* Ga2Sc3InN6 in P1, no. 1: SOGGA11 (remark: doubtful: it includes the strain energy of another functional's geometry) E_mix (ref. GaIn2N3 and GaSc2N3, both Imm2) -4.360 meV per atom